At the PBE level, WMnZn (Ama2) shows a crystal density of 12.64 g/cm^3, a ⟨dNN⟩ of 2.409 Å, an a-axis length of 7.817 Å, a unit-cell parameter b of 8.354 Å, a c-axis lattice parameter of 4.894 Å and a mean W-site bond distance (CN = 16) of 2.864 Å. According to PBE, Mo2SiN (P4/mmm) has a crystal density of 7.441 g/cm^3, a ⟨dNN⟩ of 2.349 Å, an a-axis length of 3.322 Å, a c-axis lattice parameter of 4.730 Å and a mean Mo-site bond distance (CN = 6) of 2.355 Å. According to PBE, CoLi6O4 (P42/nmc) has a crystal density of 2.731 g/cm^3, a ⟨dNN⟩ of 1.938 Å, an a-axis length of 6.549 Å, a c-axis lattice parameter of 4.667 Å and a mean Co-site bond distance (CN = 4) of 1.993 Å. Measurements on it find a = 6.536, c = 4.654 Å. According to PBEsol, S (P3121) has a crystal density of 2.137 g/cm^3, a ⟨dNN⟩ of 2.069 Å, an a-axis length of 4.436 Å, a c-axis lattice parameter of 4.387 Å and a mean S-site bond distance (CN = 2) of 2.069 Å. In experiments on S (phase not stated), the density is 2.1 g/cm³ (293 K, higher of two allotrope values). At the PBEsol level, α-magnesium antimonide shows a crystal density of 4.101 g/cm^3, a ⟨dNN⟩ of 2.868 Å, an a-axis length of 4.543 Å, a c-axis lattice parameter of 7.168 Å and a mean Sb-site bond distance (CN = 7) of 2.944 Å. Experimentally, it has a density of 4.088 g/cm³ (α) and a = 4.573, c = 7.229 Å (D5_2). According to PBEsol, WIrO5 (Amm2) has a crystal density of 8.289 g/cm^3, a ⟨dNN⟩ of 1.893 Å, an a-axis length of 3.770 Å, a unit-cell parameter b of 3.924 Å, a c-axis lattice parameter of 12.35 Å and a mean Ir-site bond distance (CN = 6) of 1.965 Å. According to LDA, ZrHfS4 (Pmmn) has a crystal density of 5.657 g/cm^3, a ⟨dNN⟩ of 2.511 Å, an a-axis length of 4.321 Å, a unit-cell parameter b of 4.322 Å, a c-axis lattice parameter of 12.51 Å and a mean S-site bond distance (CN = 10) of 2.940 Å. According to PBE, MnLi4F7 (F-43m) has a crystal density of 2.434 g/cm^3, a ⟨dNN⟩ of 1.857 Å, an a-axis length of 8.380 Å and a mean Mn-site bond distance (CN = 6) of 1.976 Å.